Computed values

## O diffusion toward the surface at the Si-terminated (021) face of C49-phase TiSi2, axes a < c < b, the most weakly bound atom of an adsorbed layer of 4.9 O atoms/nm² (4 per cell), with the others left on the surface, from its most stable site 2.37 to 4.73 Å deep to that up to 2.37 Å deep
rev-vdW-DF2 + harmonic transition-state theory results
remark: not checked against measurements; the real surface would probably be partly covered by its own adatoms
log10 of the rate coefficient in 1/s at 200 °C: 6.5
log10 of the rate coefficient in 1/s at 300 °C: 7.6
log10 of the rate coefficient in 1/s at 400 °C: 8.4

## CH3 on F-precovered Ru(0001) (11.8 F/nm²), A = 1.02 nm²
RPBE//rev-vdW-DF2 results
remark: the same calculation in rev-vdW-DF2 missed its lab check on clean surfaces
Ead (negative = bound): -0.98 eV
ΔΔE_ads vs. clean surface (positive = weaker binding): 0.80 eV

## initially clean α-Al2O3(1-102) surface with 4.1 O atoms per nm² each replaced by 2 Cl, removal of one surface atom as AlCl3(g), cell area 1.22 nm²
rev-vdW-DF2//r²SCAN+rVV10 results
remark: not checked against measurements; a rebuilt layer, which a real surface needn't reach; an upper bound
removal energy at the easiest site found, with any ligands taken from the surface: 3.45 eV

## amorphous In-Ga-Zn-O (In:Ga:Zn = 3:2:1), Ga atom (bonded to 4 O; 2.92 Å from the defect) at interstitial H (charge -1; as H on metal; nearest metals Ga at 1.6 Å, Ga at 2.9 Å, In at 3.0 Å, Zn at 3.5 Å and Ga at 3.5 Å)
LAK on r²SCAN geometries results
remark: such values missed their lab check; a learned potential made the glass; usually not the lowest form at this charge; the sign means little, as η is near 1
⁷¹Ga quadrupolar coupling constant C_Q: 15.8 MHz

## a-GaZnO (Ga:Zn = 2:1), O atom (neighbours Ga at 1.86 Å (which has 5 O), Ga at 1.90 Å (5 O), Zn at 2.00 Å (5 O)), no defects, quench #1, broadening = 1 eV, energy calibrated to expt. ZnO peak
r²SCAN with a full core hole results
remark: such values missed their lab check; a learned potential made the glass
X-ray absorption onset E_onset at the O K edge (0.25 Mb criterion): 532.35 eV
center of mass of the O K-edge XAS spectrum between 528 and 548 eV: 538.69 eV
O K-edge XANES peak energy (peak 1 of 2): 534.3 eV
O K-edge XAS peak position (peak 2 of 2): 538.7 eV

## α-cristobalite SiO2(101) with 4.9 single silanols per nm², reaction O-SiH3* + OH → O-SiH2* + H2O (hydrogen abstraction by a radical; following O-H* + SiH3(NiPr2) → O-SiH3* + HNiPr2; the grafted Si is bonded to one O of the surface), 1.63 nm² cell
HSE06-D3(BJ)//r²SCAN+rVV10 with a ωB97M-V cluster correction results
remark: not checked against measurements
E(separated products) − E(separated reactants): -1.12 eV
reaction energy ΔEr before product desorption, referenced to the separated reactants: -1.71 eV
volatile by-product desorption energy: 0.59 eV

## amorphous In-Ga-Zn-O (In:Ga:Zn = 2:1:3), O atom (bonded to 1 In, 1 Ga and 1 Zn; 3.79 Å from the defect) (the lower in shift of 2 such) at interstitial H (charge +1; as a hydroxyl; nearest metals Zn at 2.5 Å, Zn at 2.5 Å, Zn at 2.6 Å, In at 2.7 Å and In at 3.2 Å)
r²SCAN results
remark: not checked against measurements; a learned potential made the glass; includes a lasting rearrangement of the glass; without the cell's charged background, about 0.2 eV higher per unit of positive charge; with the core hole its sign may differ
initial-state ΔBE(O 1s) vs. the O mean in the defect-free film: -0.23 eV
change in the atom's initial-state O 1s binding energy on introducing the defect: 0.10 eV

## oxidative addition Ru(CO)4(g) + HBr(g) → RuHBr(CO)4(g)
ωB97X-D3(BJ) results
Hirshfeld charge on Ru in the product: 0.23 e

## α-quartz GeO2 in P3121, Al on Ge's site next to Si on Ge's site, charge +1, spin 1, about C1 symmetry, nucleus: O with 1 Si at 1.60 Å and 1 Ge at 1.76 Å, 5.33 Å from the atom with the most spin
r²SCAN on HSE06 geometries results
remark: in a test radical the isotropic part was over 25% off the all-electron value
isotropic ¹⁷O HFCC: -3.95 MHz
¹⁷O anisotropic HFCC A_aniso (A∥ = A_iso + 2A_aniso): -7.73 MHz

## amorphous In-Ga-Zn-O (In:Ga:Zn = 4:1:1), O atom (bonded to 1 In and 3 Zn at 1.99 to 2.22 Å), defect-free, melt-quenched sample 5
r²SCAN results
remark: such values missed their lab check; a learned potential made the glass
C_Q(¹⁷O): -1.79 MHz
EFG asymmetry parameter η: 0.65

## the gas-phase dissociative ionization e⁻ + InCp3 → InCp2⁺ (rearranged) + Cp + 2 e⁻
ωB97M-V//ωB97X-D3(BJ) results
remark: not checked against measurements
thermodynamic threshold energy at 0 K: 8.24 eV

## first intermediate in HF-induced Al–P bond rupture in water for an Al(OH)2(H2O)–PH2 cluster representing AlP, 3 further explicit waters, etchant at 1 mol/L, a path on which the metal first binds the new group; at this point: with the bond whole and a new group other than water on the metal
ωB97M-V/SMD//B3LYP-D4 results
bond order (Wiberg) of the Al–P linkage to the departing fragment: 0.83
q_IAO(central Al): 1.38 e
IAO partial charge of the leaving phosphorus atom: -0.37 e
Al–F Wiberg index for the newly created bond: 0.52